First-principles data

| Compound | Space group | Theory | Result |
|---|---|---|---|
| Sc4Mg5Zr | P4/mmm | DFT-r2SCAN | Vzz at the Zr nucleus 1.86 ×10²¹ V/m²; EFG asymmetry parameter η at the Zr site 0.00; magnitude of the Zr quadrupole coupling constant 7.93 MHz; frequency of the uppermost Zr NQR line 2.38 MHz |
| Cs2PdBr4 | P4/mmm | r2SCAN+rVV10 shifted to the HSE06 gap | ordinary index no at 589 nm (E ⊥ c) 1.91; refractive index nc at 589 nm 1.65 |
| RuBi4Cl2 | I4/m | r2SCAN+rVV10 | mh* along c 1.1 m0 |
| Y3Mg3IrPt2 | P-62m | DFT-r2SCAN | resistivity × MFP, worst axis 36.4 ×10⁻¹⁶ Ω m² |